DFT results

[r2SCAN molecular dynamics] amorphous HfO₂ slab, bare before O was replaced by 2 F at 10.0 per nm², recoil ejection of HfF from the surface, kick along the outward normal to the group HfF as a whole with ligands that it shared with its neighbours, which has 3 Hf-O, 2 Hf-F and 1 F-Hf bonds to the surface and whose Hf lies 3.39 Å below the highest atom, 1.19 nm² cell at 0 K, one trajectory after a recoil of 18.36 eV, the departing fragment being the kicked atoms with any ligands that hung on them, less any that have broken away (remark: may be off, as the trajectory didn't conserve energy well; a learned potential made the glass): magnetic moment within the departing fragment's atomic spheres at 330.32 fs = 0.01 Bohr magnetons, magnetic moment within the departing fragment's atomic spheres at 363.22 fs = 0.00 Bohr magnetons
[r2SCAN molecular dynamics] Si(100)(2×1) with H–Si–Si–H dimers after replacement of H by I to a coverage of 1.7 × 10¹⁴ atoms/cm², recoil ejection of SiI from the surface, kick along the outward normal to the group SiI as a whole, which has 3 Si-Si bonds to the surface and whose Si lies 2.28 Å below the highest atom, 1.18 nm² cell at 0 K, one trajectory after a recoil of 31.24 eV, the departing fragment being the kicked atoms with any ligands that hung on them, less any that have broken away: magnetic moment within the departing fragment's atomic spheres at 62.64 fs = 0.00 Bohr magnetons, magnetic moment within the departing fragment's atomic spheres at 72.18 fs = 0.00 Bohr magnetons
[r2SCAN molecular dynamics] clean Cu(111) surface after addition of 27.3 H/nm², recoil ejection of Cu from the surface, kick along the outward normal to the Cu atom, which has 9 Cu-Cu and 4 Cu-H bonds to the surface and lies 0.98 Å below the highest atom, 0.66 nm² cell at 0 K, one trajectory after a recoil of 6.027 eV, the departing fragment being the kicked atoms with any ligands that hung on them, less any that have broken away (remark: may be off, as the trajectory didn't conserve energy well): magnetic moment within the departing fragment's atomic spheres at 104.25 fs = 0.00 Bohr magnetons, magnetic moment within the departing fragment's atomic spheres at 129.84 fs = 0.00 Bohr magnetons, magnetic moment within the departing fragment's atomic spheres at 161.63 fs = 0.00 Bohr magnetons, magnetic moment within the departing fragment's atomic spheres at 194.51 fs = 0.00 Bohr magnetons, magnetic moment within the departing fragment's atomic spheres at 229.21 fs = 0.00 Bohr magnetons
[r2SCAN molecular dynamics] initially bare amorphous InGaZnO4, then modified (O replaced by 2 F: 0.9 per nm²), recoil ejection of GaF from the surface, kick along the outward normal to the group GaF as a whole with ligands that it shared with its neighbours, which has 3 Ga-O, 1 Ga-F and 1 F-In bonds to the surface and whose Ga lies 1.48 Å below the highest atom, 1.16 nm² cell at 0 K, one trajectory after a recoil of 17.18 eV, the departing fragment being the kicked atoms with any ligands that hung on them, less any that have broken away (remark: a learned potential made the glass): magnetic moment within the departing fragment's atomic spheres at 82.48 fs = 0.00 Bohr magnetons, magnetic moment within the departing fragment's atomic spheres at 103.62 fs = 0.00 Bohr magnetons, magnetic moment within the departing fragment's atomic spheres at 126.56 fs = 0.00 Bohr magnetons, magnetic moment within the departing fragment's atomic spheres at 158.11 fs = 0.00 Bohr magnetons, magnetic moment within the departing fragment's atomic spheres at 191.11 fs = 0.00 Bohr magnetons, magnetic moment within the departing fragment's atomic spheres at 224.11 fs = 0.00 Bohr magnetons
[r2SCAN molecular dynamics] clean Mo(110) surface after addition of 3.6 H/nm², recoil ejection of MoH from the surface, kick along the outward normal to the group MoH as a whole with ligands that it shared with its neighbours, which has 10 Mo-Mo and 2 H-Mo bonds to the surface and whose Mo lies 1.07 Å below the highest atom, 0.84 nm² cell at 0 K, one trajectory after a recoil of 8.011 eV, the departing fragment being the kicked atoms with any ligands that hung on them, less any that have broken away: magnetic moment within the departing fragment's atomic spheres at 13.99 fs = 0.00 Bohr magnetons, magnetic moment within the departing fragment's atomic spheres at 27.19 fs = 2.17 Bohr magnetons, magnetic moment within the departing fragment's atomic spheres at 42.59 fs = 3.08 Bohr magnetons, magnetic moment within the departing fragment's atomic spheres at 62.39 fs = 3.76 Bohr magnetons, magnetic moment within the departing fragment's atomic spheres at 82.19 fs = 4.13 Bohr magnetons, magnetic moment within the departing fragment's atomic spheres at 108.59 fs = 4.33 Bohr magnetons
[r2SCAN molecular dynamics] monoclinic ZrO₂(1̄11), initially bare, with O replaced by 2 Cl at 5.3 per nm², recoil ejection of ZrCl3 from the surface, kick along the outward normal to the group ZrCl3 as a whole, which has 3 Zr-Cl bonds to the surface and whose Zr lies 1.59 Å below the highest atom, 1.33 nm² cell at 0 K, one trajectory after a recoil of 2.031 eV, the departing fragment being the kicked atoms with any ligands that hung on them, less any that have broken away (remark: may be off, as the trajectory didn't conserve energy well): magnetic moment within the departing fragment's atomic spheres at 38.04 fs = 0.00 Bohr magnetons, magnetic moment within the departing fragment's atomic spheres at 98.04 fs = 0.00 Bohr magnetons, magnetic moment within the departing fragment's atomic spheres at 257.04 fs = 0.00 Bohr magnetons, magnetic moment within the departing fragment's atomic spheres at 410.03 fs = 0.00 Bohr magnetons